DFT results

formula	symmetry	method	result
HfNb2CN2	Immm, #71	DFT (PBEsol)	volume 11.0 Å³ per atom
LiSbTe2	P-3m1, #164	DFT (r2SCAN)	computed Eg 0.86 eV